Computed values

Nb4Ru (R-3m), (01-12) surface by r²SCAN => vacuum work function 3.57 eV
hexagonal tantalum (Ta) (P6_3/mmc), (11-20)-oriented surface by r²SCAN => vacuum work function 3.57 eV [experiment: Ta (Im-3m): work function 4.12 eV (mean of several measurements)]
orthorhombic YPd (Cmcm), (111)-oriented surface by r²SCAN => vacuum work function 3.35 eV
orthorhombic LuPt2Si (Pnma), (110)-oriented surface by GGA-PBEsol => vacuum work function 4.42 eV
monoclinic Sc4Te2Se3 (C2/m), (31-2)-oriented surface by r²SCAN => vacuum work function 3.77 eV
rhombohedral Fe3Si2 (R-3m), (10-11)-oriented surface by r²SCAN => vacuum work function 4.69 eV
tetragonal CaZn2Al2 (I4/mmm), (112)-oriented surface by r2SCAN+rVV10 => vacuum work function 3.91 eV
orthorhombic Ca3Ag3Zn8 (Immm), (011)-oriented surface by r2SCAN+rVV10 => vacuum work function 3.69 eV
Ti4AlC3 (P63/mmc), (10-12) surface by r²SCAN => vacuum work function 3.50 eV
orthorhombic YGe3 (Cmcm), (041)-oriented surface by r²SCAN => vacuum work function 4.30 eV
rhombohedral Ta2Cr2C3 (R-3m), (10-17)-oriented surface by r²SCAN => vacuum work function 3.90 eV
tetragonal Ir2InB2 (I4/mmm), (001)-oriented surface by r²SCAN => vacuum work function 3.66 eV
tetragonal SrAu2Zn9 (I4_1/amd), (110)-oriented surface by r²SCAN => vacuum work function 3.54 eV
cubic HfMo (Pm-3m), (110)-oriented surface by r2SCAN+rVV10 => vacuum work function 4.61 eV
tetragonal SmCo2Si2 (I4/mmm), (105)-oriented surface, no spin by r²SCAN => vacuum work function 3.50 eV
orthorhombic ZrVMo (Imma), (103)-oriented surface by r²SCAN => vacuum work function 3.69 eV
rhombohedral UTaC2 (R-3m), (10-14)-oriented surface by r²SCAN => vacuum work function 2.89 eV
orthorhombic AgSbTe (Pnma), (100)-oriented surface by r²SCAN => vacuum work function 4.51 eV
Sr2RuN2 (I4/mmm), (001) surface by r2SCAN+rVV10 => vacuum work function 1.62 eV
A15 Mo3Ge (Pm-3n), (100) surface by r²SCAN => vacuum work function 4.34 eV
cubic ScMo (Fd-3m), (110)-oriented surface by r²SCAN => vacuum work function 3.72 eV
tetragonal NbPt8 (I4/mmm), (301)-oriented surface by r²SCAN => vacuum work function 5.41 eV
hexagonal Ti2Ge (P6_3/mmc), (11-20)-oriented surface by r²SCAN => vacuum work function 4.20 eV
hexagonal Nb2Co3Ge (P6_3/mmc), (11-20)-oriented surface by r²SCAN => vacuum work function 4.32 eV
rhombohedral Bi2SbSe (R-3m), (10-17)-oriented surface by r2SCAN+rVV10 => vacuum work function 4.09 eV
cubic Ta2ReTc (Fm-3m), (211)-oriented surface by r²SCAN => vacuum work function 4.01 eV
orthorhombic Nb6Si5 (Ibam), (031)-oriented surface by r²SCAN => vacuum work function 4.02 eV
tetragonal CeAu2Al2 (P4/nmm), (103)-oriented surface by r²SCAN => vacuum work function 3.91 eV
tetragonal CaPd5Ge2 (I4/mmm), (100)-oriented surface by r²SCAN => vacuum work function 4.15 eV
monoclinic HfTi5N5 (C2/m), (101)-oriented surface by r²SCAN => vacuum work function 2.81 eV
orthorhombic FeCoSi (Pnma), (100)-oriented surface by r²SCAN => vacuum work function 4.41 eV
trigonal LiMgPt2Al2 (P-3m1), (11-20)-oriented surface by r²SCAN => vacuum work function 4.46 eV